First-principles data

platinum gallium silicide (PtGaSi) [#129], (100) slab, thickness t = 10.3 Å by rev-vdW-DF2 => work function 4.88 eV
RhPt2 intermetallic [#141], (001) slab, thickness t = 11.6 Å by r2SCAN+rVV10 => work function 5.56 eV
(11-20)-oriented Si5C3 surface [#156], thickness t = 6.3 Å by DFT-PBEsol => work function 4.75 eV
(010)-oriented VWAsP surface [#31], thickness t = 17.1 Å by DFT-HSE06 => work function 4.81 eV
MoPt intermetallic [#123], (101) slab, thickness t = 4.5 Å by r2SCAN+SOC => work function 5.05 eV
ScNiSn intermetallic [#216], (110) slab, thickness t = 8.6 Å by DFT-r2SCAN => work function 3.74 eV
(100)-oriented Sc5GeSe5 surface [#12], thickness t = 5.7 Å by DFT-PBEsol => work function 3.94 eV
niobium tin sulfide (NbSn3S8) [#10], two-dimensional (2D) nanosheet, layer count 1 by HSEsol => work function 5.84 eV
stage-2 lithiated graphite (LiC12), two-dimensional (2D) nanosheet, 2 layers thick by r2SCAN+D4 (remark: doubtful) => work function 3.32 eV
(11-20)-oriented NiAs-type cobalt monoantimonide surface, thickness t = 5.7 Å by DFT-HSE06 (remark: doubtful) => work function 4.66 eV
titanium vanadium oxide (TiVO4) [#51], (100) slab, thickness t = 7.6 Å by r2SCAN+rVV10 => work function 5.13 eV
La8AuZn2 [C2/m], (110) surface, 10.0 Å film by DFT-PBEsol => work function 2.83 eV
ruthenium monoboride, thin (10-10)-oriented layer, ≈12 Å thick, B → P substitution at the outermost B sites by DFT-PBEsol => work function 5.13 eV
Ti2RuNiGe2 [Pmn21], (100) surface, 3.8 Å film by DFT-PBEsol => work function 4.59 eV
Sc4Rh2AuCu [R-3m], (10-10) surface, 6.6 Å film by DFT-HSE06 => work function 3.39 eV
Ba2ZnSn intermetallic [#225], (110) slab, thickness t = 8.7 Å by DFT-r2SCAN => work function 2.83 eV